DFT results

We ran r²SCAN+rVV10 on tetragonal Hf0.5Zr0.5O2:In,Ta (P42/nmc, 3.12% In and 3.12% Ta relative to all cations) (fully relaxed, single Hf15Zr15InTaO64 SQS) (remark: the cell is held, and may deform if free) and found that its effective polar phonon wavenumber is 159 cm^-1.